Formula	Symmetry	System	Theory	Remark	Result
4H-SiC	P63mc	F on C's site, on the quasi-cubic site of C, net spin 1 μB at charge +2 and 0 μB at charge +1	DD-r2SCAN	one charge is never the lowest (negative U); such barriers missed their lab check, and real ones can be far lower	Eb (Marcus), hole capture, q = +1 0.02 eV
the gas-phase reaction Mg(OEt)2 → Mg(OH)(OEt) + C2H4	-	-	ωB97M-V//PBE0-D3(BJ)	not checked against measurements	Δ‡H at 298 K (one step) 257.5 kJ mol⁻¹; single-step Gibbs free energy barrier at 298 K and 1 bar 257 kJ mol⁻¹; single-step Gibbs free energy barrier at 500 K and 1 bar 256 kJ mol⁻¹; single-step Gibbs free energy barrier at 700 K and 1 bar 254 kJ mol⁻¹
α-Al2O3	R-3c	Cu on Al's site, charge -1, spin 1/2, about C1 symmetry, nucleus: Cu with 6 O at 1.92 to 2.16 Å, part of the defect and with the most spin	r2SCAN on HSE06 geometries	-	integrated spin magnetization in the atom's Voronoi volume 0.712 electrons
a-Si3N4 surface bearing 4.3 NH2 groups and 4.3 NH groups per nm²	-	reaction N-H* + Ru(EtCp)(NC4H4) → N-Ru(NC4H4)* + EtCpH (Ru(EtCp)(NC4H4) = (ethylcyclopentadienyl)(pyrrolyl)ruthenium), 1.16 nm² cell	rev-vdW-DF2//r2SCAN+rVV10	not checked against measurements; its edge-sharing tetrahedra may be unusually reactive; one patch of a glass that a learned potential made; the slab has a lower form	reaction energy from the separated reactants to the adsorbed products 0.84 eV
a-InGaZnO4 (low density, 5.53 g/cc)	-	In atom (with a share of the trapped electrons; neighbours O at 2.21, 2.25, 2.30, 2.39 and 2.42 Å; nearest metal In at 2.87 Å; 2.76 Å from the defect) at interstitial H (charge -1; as a hydroxyl; nearest metals Ga at 2.3 Å, Zn at 2.6 Å, In at 2.8 Å, In at 2.8 Å and Zn at 2.9 Å)	r2SCAN	not checked against measurements; a learned potential made the glass; it may ionize in a larger cell; metals trap two of the electrons, and in HSE06 such forms are almost never as stable as charge +1; includes a lasting rearrangement of the glass; without the cell's charged background, about 0.2 eV higher per unit of positive charge; with the core hole its sign may differ	initial-state In 1s core-level binding energy shift relative to the In average in the defect-free film 0.08 eV; initial-state In 1s core-level binding energy shift relative to the same atom in the defect-free structure 0.17 eV
hexagonal Ti5Si3	P6_3/mcm	tantalum diffusion by exchange with a vacancy, on Ti's site, paired with a vacancy of Ti	r2SCAN	-	Ta magnetic moment in the lowest-energy configuration 0.0 μ_B; defect-induced volume change upon relaxation, lowest-energy state -5.9 Å3; minimum Ta-Si distance in the ground state 2.58 angstrom; minimum Ta-Ti distance in the ground state 3.08 angstrom
F_O in orthorhombic Hf0.5Zr0.5O2 between TiN(111) electrodes with 5.6 extra O per nm²	-	2.0 Å from the electrode's outer plane at interface 1, at a site bonded to 2 Hf + 3 Ti, 6.3×10¹³ per cm²	PBEsol	one site in one model; the defect moves or rebonds away from this site	defect-induced gain in Bader electrons of the electrode 0.35; QTAIM atomic charge of F -0.83 e
AlF3/Rh(111)	-	-	optB88-vdW//rev-vdW-DF2	the same calculation in rev-vdW-DF2 missed its lab check	adsorption energy E_ads (negative = bound) -1.32 eV; energy of formation from Al(s), HF(g) and H2(g) -5.39 eV
180° wall with an (010) wall plane in the polar o-phase (Pca2_1) of ZrO2	-	with the tetragonal pattern kept and the polar layers in register	r2SCAN	not checked against measurements	polarization step across the wall, oxygen staying in its cation tetrahedron 103.1 μC/cm²
the gas-phase reaction [AgI]2 → 2 AgI	-	-	a collision-limit estimate on CCSD(T)//PBE0-D3(BJ)	not checked against measurements	maximum possible log10 k∞ at 200 °C, k∞ in s⁻¹ -4.4; maximum possible log10 k∞ at 300 °C, k∞ in s⁻¹ -0.6; maximum possible log10 k∞ at 400 °C, k∞ in s⁻¹ 2.0
N at the (11-24)[1-100] symmetric tilt grain boundary in hcp Ru	-	interstitial, 1.55 solute atoms per nm²	r2SCAN	-	smallest distance between an nitrogen atom and any ruthenium atom 1.90 angstrom; N solute Bader net charge -1.02 e; additional expansion perpendicular to the boundary plane vs. the clean boundary 0.07 angstrom
dication [Co(NH3)4(H2O)2]²⁺ in water	-	octahedral, quartet	ωB97M-V/SMD//B3LYP-D4 with no outer waters	-	ε_HOMO -9.404 eV; LUMO energy level (E_LUMO, potentially a diffuse state) 0.564 eV; continuum solvation free energy ΔG_solv -815.7 kJ mol⁻¹; μ about the COM 3.21 D